First-principles data

We ran r²SCAN on Ca5PtGe2 (#140) and found that its reflectance (λ = 450 nm) is 48 %, its reflectance (λ = 550 nm) is 44 %, its reflectance (λ = 633 nm) is 33 % and its reflectance (λ = 650 nm) is 38 %.